The (11-20) surface of Ga2AlSb3 (P3m1) (8.8 Å film) was studied in PBEsol, where its ionization potential equals 4.6 eV. A two-dimensional structure of Hf₂ZrTiN₄Br₄ (Fmm2) (number of layers: 2) was studied in PBE+D3(BJ) (remark: doubtful), where its ionization potential equals 6.4 eV.